According to HISS, a nitrogen vacancy complexed with germanium substituting for aluminum in AlN (net spin 1 μB at charge +1 and 0 μB at charge 0) has a mass-weighted atomic displacement between the relaxed +1 and 0 charge states of 1.72 amu^½ Å and a largest single-atom relaxation between charge states +1 and 0 of 0.15 Å.

At the HISS level, Ga on Zn's site next to Zn on Ga's site in InGaZnO4 [P2/m] (with its cations ordered, net spin 1 μB at charge +1 and 0 μB at charge 0, in a metastable form at charge 0) shows a mass-weighted atomic displacement between the relaxed +1 and 0 charge states of 3.12 amu^½ Å and a largest single-atom relaxation between charge states +1 and 0 of 0.17 Å.

At the HISS level, sodium at an interstitial site complexed with hafnium substituting for silicon in quartz (SiO<sub>2</sub>) [P3<sub>2</sub>21, no. 154] (net spin 1 μB at charge 0 and 0 μB at charge -1) (remark: one charge is never the lowest (negative U)) shows a mass-weighted atomic displacement between the relaxed 0 and -1 charge states of 16.31 amu^½ Å and a largest single-atom relaxation between charge states 0 and -1 of 1.49 Å.

At the DD-r2SCAN level, an oxygen vacancy complexed with barium substituting for hafnium in m-HfO<sub>2</sub> (on the O site with 3 Hf neighbours at a mean 2.08 Å, net spin 0 μB at charge -2 and 1 μB at charge -3) shows a mass-weighted atomic displacement between the relaxed -2 and -3 charge states of 2.21 amu^½ Å and a largest single-atom relaxation between charge states -2 and -3 of 0.12 Å.

At the DFT-HSE06 level, copper substituting for tin in rutile SnO<sub>2</sub> [P4<sub>2</sub>/mnm, no. 136] (net spin 4 μB at charge +1 and 3 μB at charge 0, in a metastable form at charge 0) (remark: the spin is unsure) shows a mass-weighted atomic displacement between the relaxed +1 and 0 charge states of 3.03 amu^½ Å and a largest single-atom relaxation between charge states +1 and 0 of 0.18 Å.

According to DD-r2SCAN, nickel substituting for titanium in rutile TiO<sub>2</sub> (net spin 0 μB at charge 0 and 1 μB at charge -1) (remark: the same atoms are lower as another defect; the spin is unsure; depends on the cell's size) has a mass-weighted atomic displacement between the relaxed 0 and -1 charge states of 2.68 amu^½ Å and a largest single-atom relaxation between charge states 0 and -1 of 0.16 Å.

According to DFT-r2SCAN, a vacancy of Ca in CaF2 [Fm-3m] (net spin 1 μB at charge -1 and 0 μB at charge -2) has a mass-weighted atomic displacement between the relaxed -1 and -2 charge states of 4.41 amu^½ Å and a largest single-atom relaxation between charge states -1 and -2 of 0.56 Å.

According to DFT-HSE06, antimony substituting for zinc in ZnTe (net spin 1 μB at charge 0 and 0 μB at charge -1) has a mass-weighted atomic displacement between the relaxed 0 and -1 charge states of 12.61 amu^½ Å and a largest single-atom relaxation between charge states 0 and -1 of 1.26 Å.

At the DFT-r2SCAN level, carbon substituting for oxygen in sapphire (Al<sub>2</sub>O<sub>3</sub>) (net spin 0 μB at charge +6 and 1 μB at charge +5, in a metastable form at charge +5) (remark: it has rearranged away from the named sites; one charge is never the lowest (negative U); the same atoms are lower as another defect; an unsure charge correction) shows a mass-weighted atomic displacement between the relaxed +6 and +5 charge states of 2.72 amu^½ Å and a largest single-atom relaxation between charge states +6 and +5 of 0.35 Å.

According to DFT-HSE06, a native silicon interstitial complexed with an antimony substitutional in Si (net spin 1 μB at charge 0 and 0 μB at charge -1) (remark: it has rearranged away from the named sites) has a mass-weighted atomic displacement between the relaxed 0 and -1 charge states of 0.97 amu^½ Å and a largest single-atom relaxation between charge states 0 and -1 of 0.07 Å.

According to DFT-r2SCAN, oxygen at an interstitial site complexed with a silicon-on-carbon antisite defect in 4H-SiC [P6<sub>3</sub>mc, no. 186] (on the quasi-cubic site of C, net spin 0 μB at charge +2 and 1 μB at charge +1, in a metastable form at charge +2) (remark: one charge is never the lowest (negative U)) has a mass-weighted atomic displacement between the relaxed +2 and +1 charge states of 3.67 amu^½ Å and a largest single-atom relaxation between charge states +2 and +1 of 0.44 Å.

At the DFT-HSE06 level, an O-vacancy defect near the Hf<sub>0.5</sub>Zr<sub>0.5</sub>O<sub>2</sub>(100) (orthorhombic)/Al<sub>2</sub>O<sub>3</sub> (amorphous) interface (0.1 Å into the orthorhombic Hf0.5Zr0.5O2 from interface 2, at a site bonded to 1 Al + 1 Hf + 1 Zr) (remark: one site in one model; this method missed its lab check; includes rebonding) shows a ΔQ between the relaxed geometries of charge states +2 and 0 of 11.3 amu^½ Å.

According to DFT-HSE06, Sc_Hf near the a-HfO<sub>2</sub>/a-InGaZn<sub>4</sub>O<sub>7</sub> interface (0.7 Å into the amorphous HfO2 from interface 1, at a site bonded to 5 O) (remark: one site in one model; a metastable level; involves a charge at which the stack's own anions bond to each other; this method missed its lab check; includes rebonding) has a ΔQ between the relaxed geometries of charge states +1 and 0 of 8.3 amu^½ Å.

According to DFT-HSE06, a tungsten substitutional in C [Fd-3m, no. 227] (net spin 1 μB at charge -1 and 0 μB at charge -2, in a metastable form at charge -1) has a mass-weighted atomic displacement between the relaxed -1 and -2 charge states of 1.60 amu^½ Å and a largest single-atom relaxation between charge states -1 and -2 of 0.11 Å.

At the DFT-HSE06 level, a vacancy of Ti in tetragonal SrTiO3 [I4/mcm] (net spin 0 μB at charge -2 and 1 μB at charge -3, in a metastable form at charge -2) (remark: one charge is never the lowest (negative U); depends on the cell's size; may include a distortion of the host itself) shows a mass-weighted atomic displacement between the relaxed -2 and -3 charge states of 5.18 amu^½ Å and a largest single-atom relaxation between charge states -2 and -3 of 0.92 Å.